Calculated properties

formula, system, method, remark, "peak energy shift ΔE_peak vs. the clean surface (proposed path, gas-referenced energies) [eV]"
the reaction O2* → 2 O* on Al-terminated RuAl(100) precovered with 16.7 O per nm², 1.07 nm² cell, r²SCAN+rVV10//rev-vdW-DF2, "the same calculation in rev-vdW-DF2 missed its lab check on clean surfaces' barriers; the layer has a lower arrangement that the search missed; the barrier may be too high, as the path starts above the reactants' lowest state; the surface itself rearranges; counts from the reactant's rearranged layer; the top may be too high, as its layer is in a higher form than the reactant's; no saddle was found on the path; the clean surface's value is doubtful", 0.53
the reaction BH3* → BH2* + H* on Ir(111) precovered with 7.8 F per nm², 1.03 nm² cell, rev-vdW-DF2, this method missed its lab check on clean surfaces' barriers; no saddle was found on the path; the clean surface's value is doubtful, 0.17
AlI3* → AlI2* + I* on Al-terminated θ-CuAl2(001) with 21.9 Cu/nm² preadsorbed, 1.46 nm² surface supercell, rev-vdW-DF2, this method missed its lab check on clean surfaces' barriers; the layer has a lower arrangement that the search missed; the surface itself rearranges; the layer rearranges into a lower form than its reference; the layer is metastable; no saddle was found on the path; a reactant or product has no intact minimum; the clean surface's value is doubtful; further bonds break past the saddle, -0.60
the reaction RuO2* → RuO* + O* on Ru(0001) precovered with 15.7 Si per nm², 1.02 nm² cell, RPBE//rev-vdW-DF2, the layer is metastable; the clean surface was searched harder than the layer; no saddle was found on the path, -1.61
reaction RhCp(CO)2* + H* → Rh(CO)2* + CpH* on Rh(111) precovered with 12.7 H per nm², 1.57 nm² surface supercell, RPBE//rev-vdW-DF2, "the barrier may be too high, as the path starts above the reactants' lowest state; the clean surface's value is doubtful; no saddle was found on the path; the clean surface's cell may differ in width", 1.99